Computed values

Q: What does MACE-MPA-0 (machine-learned potential) give for Al4As5Ga2Sb (R3, No. 146)?
A: The shear modulus (Hill average) is 31.77 GPa, the Young's modulus (Hill average) is 82.55 GPa, the elastic constant C11 is 112.6 GPa, the elastic constant C12 is 51.53 GPa, the elastic constant C13 is 37.52 GPa and the elastic constant C33 is 138.9 GPa.

Q: What does MACE-MPA-0 (machine-learned potential) give for ZnTl2SnSb4 (zinc thallium tin antimonide) (I-42m, No. 121)?
A: The shear modulus (Hill average) is 12.64 GPa, the Young's modulus (Hill average) is 34.42 GPa, the elastic constant C11 is 51.40 GPa, the elastic constant C12 is 35.58 GPa, the elastic constant C13 is 36.59 GPa and the elastic constant C33 is 51.96 GPa.

Q: What does DFT-PBEsol give for La3O4ScSe4 (C2, No. 5)?
A: The shear modulus (Hill average) is 36.73 GPa, the Young's modulus (Hill average) is 97.30 GPa, the highest zone-centre vibration of the computed cell is 514.1 cm⁻¹, the Poisson's ratio (Hill average) is 0.325, the longitudinal speed of sound in a polycrystal is 4.807 km/s and the transverse speed of sound in a polycrystal is 2.450 km/s.

Q: What does PET-OMat-S+D3(BJ) (machine-learned potential) give for Au3BiKNa2Sb (R3m, No. 160)?
A: The shear modulus (Hill average) is 12.58 GPa, the Young's modulus (Hill average) is 33.32 GPa, the elastic constant C11 is 46.64 GPa, the elastic constant C12 is 28.98 GPa, the elastic constant C13 is 21.89 GPa and the elastic constant C33 is 46.91 GPa.